We ran rev-vdW-DF2 on atomic F adsorbed on Al/Ir-terminated IrAl(110) and found that its shortest F–Al bond length between adsorbate and surface is 1.69 Å.
We ran PBEsol on the band of the O-H stretch of OH bonded to Hf (3 modes per cell) at the reacting site before the step O-H* + HfI4 → O-HfI3* + HI on hydroxylated monoclinic HfO2(-111) with terminal and bridging OH densities of 2.3 and 2.3 nm⁻² respectively (computational cell 1.3 nm² in area) (remark: not checked against measurements; rough, from few k-points) and found that its IR intensity per cell summed over both in-plane directions is 29 km/mol.